Computed values

CuSc$_{6}$S$_{5}$ in C2/m
functional: r2SCAN meta-GGA
per-atom electron population of the occupied Cu(3d) states: 9.6
E$_{F}$-referenced center of mass of the occupied Cu 3d partial DOS: -3.60 eV
per-atom electron population of the occupied Sc(3d) states: 2.0
E$_{F}$-referenced center of mass of the occupied Sc 3d partial DOS: -3.03 eV
per-atom electron population of the occupied S(3p) states: 4.8
E$_{F}$-referenced center of mass of the occupied S 3p partial DOS: -5.35 eV